The reaction HfCl4 → HfCl3* + Cl* at a full inhibitor layer of methanethiol (bound by MeSH + OH* → CH3S* + H2O; 3.3 per nm²), less one molecule per cell, on a-HfO2 with an OH site density of 6.7 sites/nm² (at a gas pressure of 10 Pa, in a 1.19 nm² simulation cell) was studied in transition-state theory on optB88-vdW//r²SCAN+rVV10 (remark: not checked against measurements; one patch of a glass that a learned potential made; with estimated vibrations), where its base-10 logarithm of the unimolecular rate constant from the adsorbed state in s⁻¹ at 250 °C equals 5.0.
Within transition-state theory on rev-vdW-DF2//r²SCAN+rVV10, the reaction Mo(CO)6 → Mo(CO)5* + CO* at a full inhibitor layer of butanal (bound by butanal → C4H7O* + ½ H2; 5.6 per nm²), less one molecule per cell, on clean TiN (100) facet (at a gas pressure of 10 Pa, in a 1.78 nm² simulation cell) (remark: not checked against measurements; other bonds change too; the inhibitors move aside, over an unknown barrier; with estimated vibrations) is found to have a base-10 logarithm of the unimolecular rate constant from the adsorbed state in s⁻¹ at 250 °C of -6.9.
The reaction Si-H* + MoOCl4 → Si-MoOCl3* + HCl on NH2/H-terminated Si(100)-(2×1) (one of each per dimer, all NH2 on the same side of the dimer row) (at a gas pressure of 10 Pa, in a 1.18 nm² simulation cell) was studied in transition-state theory on rev-vdW-DF2//r²SCAN+rVV10 (remark: this method missed its lab check on sticking probabilities; an electron probably moves on adsorption; with estimated vibrations), where its base-10 logarithm of the unimolecular rate constant from the adsorbed state in s⁻¹ at 250 °C equals 2.7.
The reaction O-H* + MoO2Cl2 → O-MoOCl2(OH)* on Si0.5Ge0.5(100) surface with each dimer's Si bearing OH and its Ge bearing H, on alternate sides of the dimer row (at a gas pressure of 10 Pa, in a 1.22 nm² simulation cell) was studied in transition-state theory on rev-vdW-DF2//r²SCAN+rVV10 (remark: this method missed its lab check on sticking probabilities; a lower, reacted state exists; one random arrangement of the alloy; with estimated vibrations), where its base-10 logarithm of the unimolecular rate constant from the adsorbed state in s⁻¹ at 250 °C equals 5.7.
Within transition-state theory on rev-vdW-DF2//r²SCAN+rVV10, the reaction [C9H15N2]* + HfCl4 → Cl* + [C9H15N2]HfCl3* at a full inhibitor layer of 1,3-diisopropylimidazol-2-ylidene (bound by IiPr → C9H15N2* + ½ H2; 1.9 per nm²) on bare Ru(0001) (1.57 nm² cell, gas at 10 Pa) (remark: not checked against measurements; with estimated vibrations) is found to have a base-10 logarithm of the unimolecular rate constant from the adsorbed state in s⁻¹ at 250 °C of -8.0.
Within transition-state theory on ωB97M-V//r²SCAN+rVV10, the reaction O-[C10H23Si]* + HfCl4 → O-HfCl3* + [C10H23Si]Cl at a full inhibitor layer of (dimethylamino)dimethyl(octyl)silane (bound by SiMe2(nOct)(NMe2) + H* → SiC10H23* + C2H7N; 2.8 per nm²), less one molecule per cell, on a-SiO2 with an OH site density of 4.1 sites/nm² (at a gas pressure of 10 Pa, in a 1.45 nm² simulation cell) (remark: not checked against measurements; an unconfirmed saddle; one patch of a glass that a learned potential made; the reference layer relaxed to a lower form; the slab has a lower form; with estimated vibrations) is found to have a base-10 logarithm of the unimolecular rate constant from the adsorbed state in s⁻¹ at 250 °C of -6.5.
Within transition-state theory on optB88-vdW//r²SCAN+rVV10, the reaction [C6H6N]* + Hf(NMe2)4 → NMe2* + [C6H6N]Hf(NMe2)3 (Hf(NMe2)4 = tetrakis(dimethylamido)hafnium) at a full inhibitor layer of aniline (bound by aniline → C6H6N* + ½ H2; 3.9 per nm²) on Mo(110), with half a layer of O in threefold hollows (2×1) (1.82 nm² cell, gas at 10 Pa) (remark: not checked against measurements; from a constrained structure, not a true saddle; with estimated vibrations) is found to have a base-10 logarithm of the unimolecular rate constant from the adsorbed state in s⁻¹ at 250 °C of -25.7.
Within transition-state theory on rev-vdW-DF2//r²SCAN+rVV10, the reaction HfCl4 → HfCl3* + Cl* at a full inhibitor layer of (dimethylamino)trimethylsilane (bound by SiMe3(NMe2) → SiMe3(NMe2)*; 0.9 per nm²) on amorphous Al2O3 slab terminated by 7.2 F per nm² (at a gas pressure of 10 Pa, in a 1.11 nm² simulation cell) (remark: not checked against measurements; from a constrained structure, not a true saddle; one patch of a glass that a learned potential made; the slab has a lower form; with estimated vibrations) is found to have a base-10 logarithm of the unimolecular rate constant from the adsorbed state in s⁻¹ at 250 °C of 6.5.